Computed values

Formula	Case	Method	Remark	Result
OH-terminated amorphous TiO$_{2}$ (4.1 OH nm⁻²)	reaction O-H* + HfCp(OMe)3 → O-Hf(OMe)3* + CpH (HfCp(OMe)3 = (cyclopentadienyl)trimethoxohafnium), in-plane cell area 1.46 nm²	optB88-vdW//r2SCAN+rVV10	r2SCAN+rVV10 missed its lab check on barriers; a higher saddle may lie on the way; one patch of a glass that a learned potential made	barrier height measured from the adsorbed state 0.89 eV; saddle-point energy relative to the isolated reactants -1.35 eV
hydrogenated amorphous silicon, with 10% H (modelled as H12Si108)	reaction Si-H + H2O → Si-OH + H2 of one molecule with one Si-H bond, at one 1.5 Å bond picked for a low product, with the attacked Si bonded to 1 H and 3 Si, and the leaving H to 1 Si	r2SCAN on r2SCAN+rVV10 geometries	barely checked against measurements; a learned potential made the glass; probably about 0.2 eV too low, to judge by coupled cluster on molecules	E$_{TS}$ − E(lowest state of the molecule beside the bond) 1.41 eV
β-Si$_{3}$N$_{4}$(0001) surface with 6.0 NH$_{2}$ groups and 6.0 NH groups per nm²	etch step (*N)2(*NH)Zr(NH2) + HF(g) → (*N)2(*NH)ZrF + NH3(g) (HF replacing NH2; Zr in place of the reacting Si atom; the site also has a dative bond to *NH), A$_{cell}$ = 1.50 nm²	HSE06-D3(BJ)//r2SCAN+rVV10 with a ωB97M-V cluster correction	r2SCAN+rVV10 missed its lab check on barriers; a barrierless path may exist; a higher saddle may lie on the way; the saddle covers only a later part of the step; the saddle may be that of another motion	activation energy barrier with the start of the path taken as zero 0.31 eV; ΔE$_{TS}$ vs. isolated reactants -1.59 eV; overall E$_{a}$ (max. rise from any state to a later one, incl. desorption) 0.52 eV
bare Mo(110)	reaction C4H4N* + H2 → pyrrole + H* at a full inhibitor layer of pyrrole (bound by pyrrole → C4H4N* + ½ H2; 4.6 per nm²), 1.54 nm² cell	optB88-vdW//r2SCAN+rVV10	r2SCAN+rVV10 missed its lab check on layers' densities and losses; a higher saddle may lie on the way	barrier height measured from the adsorbed state 0.80 eV; saddle-point energy relative to the isolated reactants 0.70 eV; largest barrier from any local minimum along the path 1.35 eV
otherwise bare Si(001)-(2×1)	reaction SiH2* → SiH* + H* (decomposition of an adsorbed fragment; the group's H moves to a surface Si atom that is two bonds from its site) bridging the two atoms of one dimer (Ge and Ge), in-plane supercell area 2.36 nm²	rev-vdW-DF2//r2SCAN+rVV10	r2SCAN+rVV10 missed its lab check on barriers; the path was followed in a higher electronic state	activation energy 0.89 eV; backward reaction barrier 0.83 eV
otherwise H-saturated Si(001)(2×1)	reaction SiH2Cl2(g) → SiHCl2* + H* (dissociative adsorption) at the two atoms of one dimer (bare Si and bare Si), in-plane supercell area 2.36 nm²	HSE06-D3(BJ)//r2SCAN+rVV10 with a CCSD(T) cluster correction	r2SCAN+rVV10 missed its lab check on barriers	ΔE‡ (from the adsorbed state) 0.20 eV; energy of the transition state above the separated reactants -0.10 eV; backward reaction barrier 2.37 eV; maximum uphill energy along the reaction pathway, from any state to any later one 0.20 eV
OH-terminated amorphous SiO$_{2}$ (4.1 OH nm⁻²)	reaction O-H* + HfCl4 → O-HfCl3* + HCl, in-plane cell area 1.45 nm²	optB88-vdW//r2SCAN+rVV10	r2SCAN+rVV10 missed its lab check on barriers; one patch of a glass that a learned potential made; the slab has a lower form	barrier height measured from the adsorbed state 0.59 eV; saddle-point energy relative to the isolated reactants -0.69 eV
H-covered Ge(001)-2×1, with one P atom as the first atom's partner in its dimer	reaction H* + H* → H2(g) (recombinative desorption) at neighbouring atoms of two dimers in one row (Ge-H and Ge-H), no H on P, 2.56 nm² cell	r2SCAN+rVV10	this method missed its lab check on barriers	activation energy 1.64 eV; reverse barrier from the adsorbed products 0.20 eV